{"compound": "orthorhombic ordered Al0.5Ga0.5P0.75As0.25", "space_group": "Amm2, #38", "method": "GFN1-xTB (tight binding)", "elastic Debye temperature [K]": 373.2}
{"compound": "rhombohedral PbScAlSnO6", "space_group": "R3, #146", "method": "SevenNet-0 (machine-learned potential)", "elastic Debye temperature [K]": 426.8}
{"compound": "triclinic SnSiGeO6", "space_group": "P1, #1", "method": "rigid-ion Morse (force field)", "elastic Debye temperature [K]": 246.2}
{"compound": "orthorhombic Sc5InN6", "space_group": "Cmmm, #65", "method": "PBE", "elastic Debye temperature [K]": 758.9}
{"compound": "cubic SrPbNb2O6", "space_group": "Fm-3m, #225", "method": "LDA", "elastic Debye temperature [K]": 431.3}
{"compound": "trigonal Al2InF9", "space_group": "P-3m1, #164", "method": "PBEsol", "elastic Debye temperature [K]": 555.6}
{"compound": "tetragonal SnPbGe2Se4", "space_group": "P4/mmm, #123", "method": "r2SCAN", "elastic Debye temperature [K]": 267.7}
{"compound": "hexagonal GaVC2", "space_group": "P6_3mc, #186", "method": "PBEsol", "elastic Debye temperature [K]": 492.2}